Crystal; Symmetry; System; Theory; Mean outward shift of the defect site's first shell of neighbours [Å]; Largest shift of a host atom [Å]
Ti3TaRu3Co; P4mm; neutral ruthenium-site vacancy (VRu) (next to 1 Co, 5 Ru, 4 Ta and 4 Ti), supercell of 32 atoms; r²SCAN; -0.034; 0.071
Cd5Zn2S6Se; R3m; neutral zinc-site vacancy (VZn) (next to 1 S and 3 Se), supercell of 42 atoms; r²SCAN; -0.050; 0.182